Simulation summary

compound; symmetry; system; theory; remark; E_surf [J/m^2]
La6SiP2Se3; C2/m; (100) surface, ending in La2PSe over La2SiSe; r2SCAN+rVV10; -; 0.8
HgZnTe2(102) surface; I-42d, #122; Te-terminated, with Hg2Zn2Te2 beneath; r2SCAN+rVV10; -; 0.3
C12H10O2PbS2(102) surface; P21/c, #14; terminated by a half-occupied layer of H, with a half-occupied layer of H, a half-occupied layer of HC, a half-occupied layer of C, a half-occupied layer of CS, a half-occupied layer of C, a half-occupied layer of C, a half-occupied layer of O, a half-occupied layer of PbH2C2, a half-occupied layer of O, a half-occupied layer of C, a half-occupied layer of C, a half-occupied layer of CS, a half-occupied layer of C, a half-occupied layer of HC, a half-occupied layer of H, a half-occupied layer of H and H beneath; r2SCAN+rVV10; -; 0.2
Ba5Si2N6(001) surface; P212121, #19; Ba-terminated, with BaN beneath; DFT-r2SCAN; The ionisation energy lies outside the usual range, so it may be wrong; 0.8
AlPO4-31(02-21) surface; -; terminated by a half-occupied layer of O, with O, a half-occupied layer of O and O beneath; DFT-r2SCAN; -; 0.8
Ca4V2O9; P-3c1; (10-10) surface, ending in 2 Ca over O; DFT-r2SCAN; -; 0.8
HfZr5C6(010) surface; C2/m, #12; Zr2C2-terminated, with HfZrC2 beneath; DFT-r2SCAN; -; 3.5
Ca2MgNi2(011) surface; Immm, #71; terminated by a half-occupied layer of Mg, with CaNi beneath; DFT-r2SCAN; -; 0.9
LiBiF4; I41/a; (001) surface, ending in 2 F over LiBi; DFT-r2SCAN; -; 0.6
6H-ZnS(10-10) surface; -; ZnS-terminated, with ZnS beneath; DFT-r2SCAN; -; 0.9
In2SbAs(110) surface; I-42d, #122; In-terminated, with SbAs beneath; r2SCAN+rVV10; -; 0.6
TmPd2Si2; I4/mmm; (103) surface, ending in Pd over Si; DFT-r2SCAN; -; 1.4
AgSbAsO6; C2/c; (11-3) surface, ending in O over half a plane of Ag, AsO2 and O; DFT-r2SCAN; -; 0.8
GeSi2S6(11-1) surface; C2/c, #15; S-terminated, with S and SiS beneath; DFT-r2SCAN; -; 0.1
Ba2Pd(AsO4)2(10-1) surface; C2/m, #12; O-terminated, with O beneath; DFT-r2SCAN; -; 0.6
L11 AgSbTe2(10-11) surface; -; terminated by a half-occupied layer of Sb, with Te beneath; r2SCAN+rVV10; -; 0.5